Calculated properties

α-quartz SiO2(0001) with 9.7 geminal silanols per nm², etch step (*O)SiF3 + H2O(g) → *OH + SiF3(OH)(g) (H2O breaking the last Si-O back bond; once the site has reacted with 1 HF), 1.44 nm² cell by transition-state theory on ωB97M-V//r2SCAN+rVV10 (remark: r2SCAN+rVV10 missed its lab check on barriers) -> log10 of the pseudo-first-order rate constant in s⁻¹ per free site, from the gas at 1 Torr and 25 °C -14.4, log10 of the pseudo-first-order rate constant in s⁻¹ per free site, from the gas at 1 Torr and 250 °C -7.8, log10 of the pseudo-first-order rate constant in s⁻¹ per free site, from the gas at 1 Torr and 600 °C -4.2, log10 of the kinetic constant in s⁻¹ for the adsorbed molecule passing over the barrier at 25 °C -8.1, log10 of the kinetic constant in s⁻¹ for the adsorbed molecule passing over the barrier at 250 °C 0.9, log10 of the kinetic constant in s⁻¹ for the adsorbed molecule passing over the barrier at 600 °C 5.8